First-principles data

Formula & Symmetry & System & Theory & Remark & Result & experimental value \\
\hline
Ta2MoLi & Fm-3m & - & r2SCAN & - & total density of states (TDOS) at EF 0.758 states/eV per atom & - \\
VNbC2 & P-6 & - & r2SCAN+rVV10 & doubtful: it includes the strain energy of another functional's geometry & E_form -0.1 eV per atom & - \\
hexagonal zinc indium gallium oxide Zn4InGaO7 & P63/mmc & (0001) plane strained biaxially by +1.2% & r2SCAN & - & effective mass of electrons 0.20 mₑ & - \\
trigonal indium iron gallium oxide InFe2GaO6 & P-3m1 & spins antiparallel between neighbouring (0001) planes & PBE+U & - & net magnetic moment μ 0.0 Bohr magnetons per atom & - \\
FeCaSi2O6 hedenbergite & - & spins antiparallel between neighbouring (001) planes & AM05 & - & theoretical bandgap energy 0.0 eV & - \\
tetragonal indium manganese tin telluride In2MnSnTe4 & I-42m & (001) in-plane biaxial strain of +1.6%, no out-of-plane cell relaxation & PBEsol & - & net magnetic moment μ 0.0 Bohr magnetons per atom & - \\
Bi2S3 (bismuth sulphide) & - & 2D slab, +3.6% in-plane biaxial strain & PBEsol & - & VBM depth below vacuum 6.5 eV & - \\
L12 PdAu3 & Pm-3m & +3% uniaxial strain along [001] & TPSS & - & near-Fermi-level density of states (DOS, window half-width ≈ 0.2 eV) 0.321 states/eV per atom & - \\
orthorhombic strontium zirconium titanium oxide Sr4ZrTi3O12 & Pmmm & under an applied pressure of 6 GPa & PBEsol & - & theoretical bandgap energy 2.1 eV & - \\
vacancy-ordered double perovskite cesium titanium(IV) chloride & - & - & PBE & - & bulk modulus K 9 GPa & - \\
trigonal tantalum niobium tungsten carbide TaNbWC3 & P3m1 & - & PBEsol & - & mean atomic volume 11 Å^3/atom & - \\
B1 carborundum & - & - & PBEsol & - & near-Fermi-level density of states (DOS, window half-width ≈ 0.2 eV) 0.140 states/eV per atom; total energy with respect to the R3m structure 656.7 meV/atom & - \\
ZnSnSSe & - & 2D slab, at the lattice parameters of SnCdSSe & HSE06 & doubtful & VBM depth below vacuum 5.1 eV & - \\
rhombohedral palladium germanide Pd5Ge2 & R-3m & - & MACE-MPA-0 (machine-learned potential) & - & mean atomic volume 16 Å^3/atom & - \\
rhombohedral zirconium carbide Zr4C3 & R-3m & - & PBE+D3(BJ) & - & near-Fermi-level density of states (DOS, window half-width ≈ 0.2 eV) 0.430 states/eV per atom & - \\
zinc-blende GaP & F-43m & -1% biaxial strain in the (110) plane & PBEsol0 & - & theoretical lowest direct bandgap 3.428 eV & unstrained GaP (zincblende, F-43m): smallest direct gap 2.78 eV (300 K, at zone centre) \\
zinc-blende ZnO & - & (111) in-plane biaxial strain of +3%, no out-of-plane cell relaxation & rigid-ion Morse (force field) & - & strain-induced change in total energy 21.05 meV/atom; mean in-plane normal stress in the tension-positive convention 8.974 GPa & - \\
FeB-type titanium monosilicide & Pnma & uniaxial strain ε = -2.4% along [100] & LDA & - & longest Ti–neighbour distance in the first coordination sphere 2.694 Å; mean strain normal to the load axis 0.665 % & - \\
gamma-trisilicon tetranitride & Fd-3m & applied [001]–[110] shear of +3.6% & GFN1-xTB (tight binding) & - & strain-induced change in total energy 7.498 meV/atom; shearing stress 7.396 GPa & - \\
orthorhombic ZrS2 (zirconium disulphide) & Pca21 & - & LDA & - & theoretical bandgap energy 0.8 eV & ZrS2 (phase not stated): band gap 1.68 eV (single crystal, 298 K, indirect, E perpendicular to c, optical transmission) \\
HfWCSi & R3m & - & LDA & - & near-Fermi-level density of states (DOS, window half-width ≈ 0.2 eV) 0.401 states/eV per atom; ⟨vF⟩ 3.874 10⁵ m/s & - \\
ReMnAl2Pb2 & P-4m2 & - & PET-OMat-S (machine-learned potential) & - & bulk modulus K 73 GPa & - \\
rock-salt zirconium(III) nitride & Fm-3m & (001) plane strained biaxially by +1.5% & SCAN & - & near-Fermi-level density of states (DOS, window half-width ≈ 0.2 eV) 0.327 states/eV per atom; ⟨vF⟩ 10.25 10⁵ m/s; strain-induced change in total energy 10.76 meV/atom; mean in-plane normal stress in the tension-positive convention 8.753 GPa & - \\
cubic CaTlBi intermetallic & F-43m & - & PBEsol & doubtful & near-Fermi-level density of states (DOS, window half-width ≈ 0.2 eV) 0.461 states/eV per atom & - \\